Calculated properties

| Crystal | Space group | Functional | Enthalpy of formation [eV/atom] |
|---|---|---|---|
| Ge5OSe4 | P2_1/m, #11 | r2SCAN+rVV10 | -0.38 |